| compound | symmetry | observed | method | formation energy [eV per atom] |
|---|---|---|---|---|
| SrPdCd₄ | F-43m, #216 | - | LAK | -0.20 |
| Sn3C2Si3 | P3m1 | - | SCAN+rVV10 | 0.24 |
| TiIrCoAl | F-43m, #216 | - | r2SCAN-L | -0.88 |
| Cd₂SiS₄ | I-42m, #121 | - | HSE06 | -0.78 |
| SnSiP₂ | I-42d, #122 | - | PET-MAD-S 1.6 (machine-learned potential) | 0.06 |
| Ba₂SrSnO | P4/mmm, #123 | - | HSE06 | -1.50 |
| Pt₆SiGe₃ | C2/m, #12 | - | PBEsol | -0.51 |
| AlSb | P63/mmc | AlSb (zincblende, F-43m): formation enthalpy -50.2 kJ/mol (300 K) | PET-MAD-S 1.6 (machine-learned potential) | 0.02 |